Simulation summary

1. amorphous InGaZnO4 with a low mass density of 5.53 g cm⁻³, H atom (neighbours Zn at 1.63 Å (which has 3 O), Zn at 1.74 Å (3 O), In at 2.30 Å (4 O); nearest O at 2.49 and 2.76 Å) at interstitial H (charge -1; as H on metal; nearest metals Zn at 1.6 Å, Zn at 1.7 Å, In at 2.3 Å, Ga at 3.3 Å and Zn at 3.5 Å): DFT (r2SCAN) (remark: such values missed their lab check, which had only other elements; a learned potential made the glass; usually not the lowest form at this charge) quadrupole coupling C_Q of ²H 0.069 MHz, field-gradient asymmetry η 0.46